Computed values

Crystal	Case	Method	Average Ba–O(carboxyl) bond length [angstrom]	Mean barium–oxygen distance for inner-sphere water ligands [angstrom]	Number of hydrogen bonds accepted from the solute by outer-shell water molecules	no. of H-bonds accepted from outer H₂O
aqueous [Ba(C4H5O6)(H2O)8]⁺	tricapped trigonal prismatic, singlet, ligand bound by 1 carboxyl O, protonated at alcohol O ×2 and carboxyl O; ligand, in any protonation state: L-tartrate	B3LYP-D4/C-PCM with 12 explicit outer waters	2.813	2.907	13	8